- cubic (zinc blende) GaN with 6.25 cation% substitutional Be and compensating N vacancies (2.08% of N sites), zero external stress, random alloy modelled by one Ga45Be3N47 SQS: DFT (PBEsol) (remark: not checked against measurements) energy relative to the wurtzite phase -4.0 meV per formula unit
- H-passivated Si(100)-2×1 with each dimer atom bonded to one H, reaction Si-H* + TiBr4 → Si-TiBr3* + HBr, 1.18 nm² surface unit cell: HSE06-D3(BJ)//r²SCAN+rVV10 (remark: r2SCAN+rVV10 missed its lab check on barriers) activation barrier (from the adsorbed state) 1.45 eV, transition-state energy (relative to the separated reactants) 0.80 eV
- gas-phase reaction Ti(CH3)2Cp2 → Ti(CH2)Cp2 + CH4: r²SCAN+rVV10//PBE0-D3(BJ) (remark: not checked against measurements) reaction enthalpy at 298 K 92.7 kJ/mol
- bare monoclinic HfO2(-111), ordered monolayer of the phosphonic acid C6H7O3P (R-PO(OH)2 → RPO3H* + H*, R = phenyl, H* on a surface anion), 2.29 molecules per nm², 1 per cell: rev-vdW-DF2 (remark: not checked against measurements; protons moved, so the layer isn't quite the equation's product) reaction energy per molecule (from the uncoated surface and the gas, negative if favourable) -3.76 eV, reaction energy per area (from the uncoated surface and the gas, negative if favourable) -8.6 eV/nm²
- In-Ga-O in the amorphous phase (In:Ga at. ratio 1:1), O atom (bonded to 1 In and 3 Ga; 2.70 Å from the defect) at an O vacancy holding one H (charge +1; as H on metal; the missing O was bonded to 3 In and 1 Ga; nearest metals Ga at 1.9 Å, In at 2.2 Å, In at 2.5 Å, In at 2.8 Å and In at 3.2 Å): r2SCAN meta-GGA (remark: not checked against measurements; a learned potential made the glass; without the cell's charged background, about 0.2 eV higher per unit of positive charge; with the core hole its sign may differ) initial-state O 1s binding-energy shift (relative to its element's mean in the defect-free film) 0.27 eV, initial-state O 1s binding-energy shift (relative to the same atom without the defect) 0.06 eV
- the gas-phase dissociative electron attachment e⁻ + B(SiH3)Cl2 → B(SiH3)Cl + Cl⁻: ωB97M-V//ωB97X-D3(BJ) (remark: not checked against measurements) thermochemical threshold energy at 0 K 1.54 eV
- F2 on clean Pt(111), coverage 0.94 per nm², reacted: split into 2 × F (on Pt), 1 F-F bond opened: r²SCAN+rVV10 net Bader charge on the adsorbate's original atoms -1.09 e, work function change on adsorption 0.74 eV
- incorporated water (one molecule, as H2O or two hydroxyls) in low-density InGaZnO4 glass (ρ = 5.53 g·cm⁻³), at a site beside a void where it rests at charge 0 as two hydroxyls, with O bonded to Ga at 1.87 Å, Zn at 1.94 Å, and O bonded to Zn at 2.02 Å, Zn at 2.02 Å, In at 2.42 Å, Fermi level at the conduction band minimum, against water vapour: HSE06 hybrid DFT (remark: a learned potential made the glass; not checked against measurements, and a related check on crystals missed; without dispersion; one site in one model) formation energy (charge 0) -1.09 eV
- the reaction SiFI3* → SiFI2* + I* on Si-terminated MnP-type RhSi(011) (axes b < a < c): rev-vdW-DF2 (remark: this method missed its lab check; no saddle, as the path falls straight to the products; the top lies below the separated reactants or products) energy of the proposed path's top above the adsorbed reactant -0.07 eV, energy of the proposed path's top relative to the gas-phase reactant -0.95 eV
- the gas-phase dissociative ionization e⁻ + Se(tBu)Cl → Se(tBu)⁺ + Cl + 2 e⁻: B2GP-PLYP-D3(BJ)//ωB97X-D3(BJ) (remark: not checked against measurements) thermochemical threshold energy at 0 K 11.03 eV
- solid Hf(C13H21)(C7H7) (C13H21 has SMILES CC(C)(C)c1cc[c-](C(C)(C)C)c1, C7H7 has SMILES C1=CC=C[CH-]C=C1), molecular crystal, space group P21/c, 4 formula units per primitive cell, hypothetical packing copied from the Zr analogue: rev-vdW-DF2 (remark: this method missed its lab check on differences between like compounds; this functional's sublimation energies depend on the pseudopotentials) static sublimation energy (no vibrations) 126.2 kJ/mol, sublimation enthalpy at 298 K (estimated as the static energy minus 2RT) 121.3 kJ/mol, energy to separate the crystal into unrelaxed molecules 128.2 kJ/mol, energy change of a free molecule on relaxing from its shape in the crystal -2.0 kJ/mol
- O vacancy plus 2 H near the a-SiO2/a-InGaZnO4 heterointerface, model 2, at a depth of 3.2 Å in amorphous InGaZnO4 from interface 1: HISS (remark: one site in one model; shallow levels aren't counted; the passivant doesn't stay bonded at the defect; the defect moves or rebonds away from this site; its depth differs with its charge) stable charge with the Fermi level at the VBM of amorphous InGaZnO4 4 e, stable charge with the Fermi level at the CBM of amorphous InGaZnO4 2 e
- diamond-cubic Ge (No. 227), substitutional Au, total spin moment of 0 μB in the +1 charge state and 1 μB in the 0 charge state: r2SCAN meta-GGA (remark: the spin is unsure; the carrier changes its orbital on the way; depends on the cell's size; from an extrapolated curve; such barriers missed their lab check, and real ones can be far lower) classical capture barrier from the configuration-coordinate curves (electron capture at charge +1) 1.11 eV, classical capture barrier from the configuration-coordinate curves (hole capture at charge 0) 0.01 eV
- hexagonal GaN, substitutional Ru on the Ga site, direction-averaged, q = +1, n_def = 1e20 cm⁻³, carrier-phonon scattering not included: HSE06 (partly with r²SCAN force constants) + T-matrix and Boltzmann transport (remark: the same calculation in r2SCAN missed its lab check on dopants that give free carriers; the defect's scattering is probably a little low; from a small supercell, whose images affect the defect strongly) lattice thermal conductivity at 300 K (with only the defect's force-constant change) 178 W/(m K)
- zinc-blende InAs (F-43m), Sn on As's site, charge -1: r2SCAN meta-GGA (remark: the host's gap nearly or wholly closes in this functional) on-site force constant of Sn (in any direction) 10.3 eV/Å²
- In-Zn-O in the amorphous phase (In:Zn at. ratio 1:1), O atom (bonded to 3 In and 1 Zn; 3.07 Å from the defect) at an O vacancy holding one H (charge +1; as H on metal; the missing O was bonded to 2 In and 1 Zn; nearest metals Zn at 1.9 Å, In at 1.9 Å, In at 2.1 Å, Zn at 3.4 Å and Zn at 3.5 Å): LAK on r²SCAN geometries (remark: such values missed their lab check; a learned potential made the glass; the sign means little, as η is near 1) quadrupole coupling C_Q of ¹⁷O -1.60 MHz